First-principles data

Crystal & Space group & System & Functional & Result & measured \\
\hline
MgCuPCl & P4/mmm & - & DFT-PBE & crystal density 3.607 g/cc; mean nearest-neighbour distance 2.444 angstrom; lattice constant a 3.811 angstrom; unit-cell edge length c 4.889 angstrom; avg. NN distance at the Cl site (6 neighbors) 2.611 angstrom & - \\
Al$_2$Ti & Fm$\bar{3}$m & - & DFT-PBEsol & crystal density 2.909 g/cc; mean nearest-neighbour distance 2.663 angstrom; lattice constant a 6.149 angstrom; avg. NN distance at the Ti site (8 neighbors) 2.663 angstrom & Al2Ti (I41/amd): density = 3.512 g/cm³ (X-ray density) \\
Re3MoO12 & Cmmm & - & DFT (LDA) & crystal density 6.642 g/cc; mean nearest-neighbour distance 1.868 angstrom; lattice constant a 7.509 angstrom; lattice constant b 15.03 angstrom; unit-cell edge length c 3.751 angstrom; avg. NN distance at the Re site (6 neighbors) 1.873 angstrom & - \\
GeHfO$_4$ & P$\bar{4}$2$_1$m & - & DFT-PBEsol & crystal density 8.018 g/cc; mean nearest-neighbour distance 1.934 angstrom; lattice constant a 4.614 angstrom; unit-cell edge length c 6.130 angstrom; avg. NN distance at the Hf site (6 neighbors) 2.063 angstrom & - \\
BaSrHfSnO$_6$ & P4$_2$/m & - & DFT-r2SCAN & crystal density 7.379 g/cc; mean nearest-neighbour distance 2.203 angstrom; lattice constant a 5.807 angstrom; unit-cell edge length c 8.249 angstrom & - \\
ReSSe & P$\bar{6}$m2 & - & PBE+D3(BJ) & crystal density 9.256 g/cc; mean nearest-neighbour distance 2.450 angstrom; lattice constant a 3.146 angstrom; avg. NN distance at the Re site (6 neighbors) 2.468 angstrom & - \\
Au$_3$PdSn$_4$ & P2/m & - & DFT-PBE & crystal density 10.59 g/cc; mean nearest-neighbour distance 2.821 angstrom; lattice constant a 5.697 angstrom; lattice constant b 4.317 angstrom; unit-cell edge length c 7.473 angstrom; interaxial angle β in the conventional cell 90.37 degrees & - \\
Sr$_3$Ru$_2$O$_5$Br$_2$ & I4/mmm & - & DFT-PBEsol & crystal density 5.832 g/cc; mean nearest-neighbour distance 2.329 angstrom; lattice constant a 3.960 angstrom; avg. NN distance at the Ru site (5 neighbors) 1.987 angstrom & - \\
double perovskite Cs$_2$AgSbCl$_6$ & Fm$\bar{3}$m & -1% uniaxial strain along [001] & DFT-PBE & crystal density 3.697 g/cc; mean nearest-neighbour distance 2.907 angstrom; shortest bond length from Sb to its first coordination sphere 2.673 angstrom; distance from Sb to its farthest first-shell neighbor 2.678 angstrom; avg. transverse strain ε$_T$ 0.365 % & - \\
WAl$_3$N$_2$ & Imm2 & - & DFT-r2SCAN & crystal density 7.141 g/cc; mean nearest-neighbour distance 1.955 angstrom; lattice constant a 3.795 angstrom; lattice constant b 4.451 angstrom; unit-cell edge length c 8.062 angstrom; avg. NN distance at the Al site (3 neighbors) 2.010 angstrom & - \\
ordered Ga$_{0.5}$Al$_{0.5}$N & F$\bar{4}$3m & - & DFT-PBE & crystal density 4.622 g/cc; mean nearest-neighbour distance 1.921 angstrom; lattice constant a 8.950 angstrom & - \\
SnZn3O4 & Cm & - & DFT-PBEsol & crystal density 6.026 g/cc; mean nearest-neighbour distance 1.992 angstrom; lattice constant a 12.24 angstrom; lattice constant b 3.353 angstrom; unit-cell edge length c 5.509 angstrom; interaxial angle β in the conventional cell 112.5 degrees & - \\
Al4As3P & P-43m & - & DFT-PBE & crystal density 3.306 g/cc; mean nearest-neighbour distance 2.434 angstrom; lattice constant a 5.674 angstrom; avg. NN distance at the Al site (4 neighbors) 2.457 angstrom & - \\
Cs$_2$Cd$_3$N$_2$Se & P6/mmm & - & DFT-PBE & crystal density 3.965 g/cc; mean nearest-neighbour distance 2.644 angstrom; lattice constant a 6.970 angstrom; avg. NN distance at the Cd site (2 neighbors) 2.012 angstrom & - \\
Co$_6$SnGeSi & P$\bar{6}$ & - & DFT-PBE & crystal density 8.236 g/cc; mean nearest-neighbour distance 2.322 angstrom; lattice constant a 6.120 angstrom; unit-cell edge length c 3.562 angstrom; average distance from the Co site to its first coordination shell 2.616 angstrom & - \\
GeSe2O6 & P21/c & - & DFT-PBE & crystal density 4.316 g/cc; mean nearest-neighbour distance 1.751 angstrom; lattice constant a 4.744 angstrom; lattice constant b 8.250 angstrom; unit-cell edge length c 7.051 angstrom; interaxial angle β in the conventional cell 114.4 degrees & density = 4.336 g/cm³ (α, monoclinic, single crystal, X-ray density from lattice parameters) \\
SrTiO$_3$ & R3m & - & DFT-PBEsol & crystal density 5.145 g/cc; mean nearest-neighbour distance 2.073 angstrom; lattice constant a 5.511 angstrom; unit-cell edge length c 6.754 angstrom; avg. NN distance at the Sr site (12 neighbors) 2.757 angstrom & SrTiO3 (cubic perovskite, Pm-3m): density = 5.14 g/cm³ \\
SiO$_2$ & Ima2 & +1.6% biaxial strain in the (001) plane & DFT-PBEsol & crystal density 1.762 g/cc; mean nearest-neighbour distance 1.620 angstrom; shortest bond length from Si to its first coordination sphere 1.616 angstrom; distance from Si to its farthest first-shell neighbor 1.629 angstrom & unstrained SiO2 (amorphous, fused quartz glass): density = 2.2 g/cm³ (293 K) \\
ordered Si$_{0.5}$Sn$_{0.5}$ & P6$_3$/mmc & - & DFT-PBEsol & crystal density 5.572 g/cc; mean nearest-neighbour distance 2.807 angstrom; lattice constant a 3.790 angstrom; unit-cell edge length c 7.034 angstrom; min. NN distance for Sn 2.807 angstrom & - \\
InVO4 & I-4m2 & - & DFT-PBE & crystal density 4.851 g/cc; mean nearest-neighbour distance 1.924 angstrom; lattice constant a 3.701 angstrom; unit-cell edge length c 11.48 angstrom; avg. NN distance at the In site (4 neighbors) 2.071 angstrom & InVO4 (phase not stated): density = 4.61 g/cm³ (crystalline phase) \\
FeNbS$_4$ & P$\bar{6}$m2 & spins alternating (0001) planes & PBE+D3(BJ) & crystal density 4.464 g/cc; mean nearest-neighbour distance 2.370 angstrom & - \\
MgCdZnTe3 & P3m1 & - & DFT-PBE & crystal density 4.851 g/cc; mean nearest-neighbour distance 2.759 angstrom; lattice constant a 4.544 angstrom; unit-cell edge length c 11.20 angstrom; avg. NN distance at the Te site (4 neighbors) 2.790 angstrom & - \\
bcc Sb & - & - & DFT-PBEsol & crystal density 7.801 g/cc; mean nearest-neighbour distance 3.229 angstrom; lattice constant a 3.729 angstrom; avg. NN distance at the Sb site (8 neighbors) 3.229 angstrom & Sb (hexagonal, R-3m): density = 6.69 g/cm³ (293 K) \\
HgTe & F$\bar{4}$3m & - & DFT-r2SCAN & crystal density 7.658 g/cc; mean nearest-neighbour distance 2.848 angstrom; lattice constant a 6.578 angstrom; avg. NN distance at the Te site (4 neighbors) 2.848 angstrom & density = 8.079 g/cm³ (single crystal, 290 K), a = 6.453 Å (zincblende, 300 K) \\
CuCNSe & R3m & - & DFT-PBEsol & crystal density 3.640 g/cc; mean nearest-neighbour distance 1.510 angstrom; lattice constant a 3.989 angstrom; unit-cell edge length c 16.73 angstrom; average distance from the Se site to its first coordination shell 1.827 angstrom & - \\
GeZn$_6$O$_7$ & C2/m & - & DFT-PBE & crystal density 6.417 g/cc; mean nearest-neighbour distance 2.135 angstrom; lattice constant a 10.31 angstrom; lattice constant b 3.100 angstrom; unit-cell edge length c 9.389 angstrom; interaxial angle β in the conventional cell 95.59 degrees & - \\
rock-salt YAs & Fm-3m & - & DFT-PBEsol & crystal density 5.720 g/cc; mean nearest-neighbour distance 2.876 angstrom; lattice constant a 5.751 angstrom; avg. NN distance at the Y site (6 neighbors) 2.876 angstrom & density = 5.59 g/cm³ (cubic), a = 5.786 Å (NaCl type) \\
ScAlO3 & R32 & - & DFT (LDA) & crystal density 4.058 g/cc; mean nearest-neighbour distance 1.940 angstrom; lattice constant a 5.028 angstrom; unit-cell edge length c 13.45 angstrom; avg. NN distance at the Sc site (6 neighbors) 2.088 angstrom & ScAlO3 (perovskite, Pnma): density = 4.28 g/cm³ \\
Cr$_3$Mn$_3$Pt$_2$ & P$\bar{6}$m2 & - & DFT-PBEsol & crystal density 12.43 g/cc; mean nearest-neighbour distance 2.427 angstrom; lattice constant a 5.213 angstrom; unit-cell edge length c 4.037 angstrom; avg. NN distance at the Cr site (12 neighbors) 2.550 angstrom & - \\
InTe & Pnnm & - & DFT-PBEsol & crystal density 6.768 g/cc; mean nearest-neighbour distance 2.851 angstrom; lattice constant a 4.605 angstrom; lattice constant b 11.70 angstrom; unit-cell edge length c 4.415 angstrom; avg. NN distance at the Te site (3 neighbors) 2.904 angstrom & InTe (I4/mcm): density = 6.29 g/cm³ (298 K) \\
SbOF & Pna2$_1$ & - & PBE+D3(BJ) & crystal density 5.129 g/cc; mean nearest-neighbour distance 2.008 angstrom; lattice constant b 7.603 angstrom; min. NN distance for Sb 2.001 angstrom & - \\
Pb$_2$Zn$_5$STe$_6$ & R3m & - & DFT-PBE & crystal density 5.681 g/cc; mean nearest-neighbour distance 2.702 angstrom; lattice constant a 4.334 angstrom; unit-cell edge length c 82.95 angstrom; avg. NN distance at the Pb site (4 neighbors) 3.140 angstrom & - \\